DFT results

Within r2SCAN+rVV10, the band of the C-C stretch of CH bonded to two C and Hf (mixed with the bend of CH bonded to two C and Hf; C-C stretch of CH3 bonded to C; the higher in wavenumber of 2 such; one mode per cell) at the reacting site after the step O-H* + Hf(MeCp)2Me(OMe) → O-Hf(MeCp)Me(OMe)* + MeCpH on α-cristobalite SiO2(101) with 4.9 single silanols per nm² (1.6 nm² cell) (remark: such values missed their lab check in r2SCAN+rVV10; the product may have lower forms) is found to have a ν̃_harm of 1522 1/cm and a harmonic vibrational frequency upon H-to-D isotopic substitution of 1477 1/cm.

Within rev-vdW-DF2//r2SCAN+rVV10, the etch step (*Ge)Ge(OH)3 + H2O(g) → *GeH + Ge(OH)4(g) (H2O breaking the last Ge-Ge back bond; once the site has reacted with 2 H2O) on Ge(100)-(2×1):H with one H per dimer atom (lateral cell size: 1.28 nm²) (remark: not checked against measurements) is found to have a reactant adsorption energy (negative if bound) of -0.45 eV.